First-principles data

1. AgAuK2S2 in No. 187: WC atomic volume 24 Å^3/atom
2. CrRu4 in No. 87: PBEsol ρ_calc 11.64 g/cm³, average nearest-neighbor distance 2.628 Å, unit-cell edge length a 5.912 Å, unit-cell edge length c 3.726 Å, ⟨d⟩ from the Ru site to its 12 NNs 2.642 Å